When the (100) Ni2AuGa surface in Pmma (d_slab = 8.9 Å) is calculated with HSE, the calculated energy gap is 0.00 eV. When Rb2TeBr4I2 in C2/m is calculated with HSE, the calculated energy gap is 2.43 eV. When a (100) film of Sc4Ga2O (ca. 8 Å thick, in the ordered crystal's own setting) is calculated with HISS, the calculated energy gap is 0.00 eV. We ran GGA-PBEsol on the (10-11) Mn3Ga4 surface in R-3m (d_slab = 10.6 Å) and found that its calculated energy gap is 0.00 eV. We ran r²SCAN on Hf2RuZn in P4/mmm and found that its calculated energy gap is 0.00 eV. When Ba2BiSb3O8 in Cm is calculated with HSE06+D3(BJ), the calculated energy gap is 3.98 eV. When a (110) film of Fe2PtAu (about 8 Å thick, with Li for the outermost Au) is calculated with PBEsol+DMFT, the calculated energy gap is 0.00 eV. We ran GGA-PBEsol on the (10-10) LaPdCd surface in P-62m (d_slab = 19.8 Å) and found that its calculated energy gap is 0.00 eV. When the (110) surface of MgSc2Zn in P4/mmm (7.0 Å film) is calculated with HSE, the calculated energy gap is 0.00 eV. When Ti2Ru3Ga in P4/mmm is calculated with GGA-PBEsol, the calculated energy gap is 0.00 eV. When BaRhCoSn2 in P4/nmm is calculated with HISS, the calculated energy gap is 0.00 eV. We ran HSE on LaCu2InO4 in P-3m1 and found that its calculated energy gap is 1.61 eV.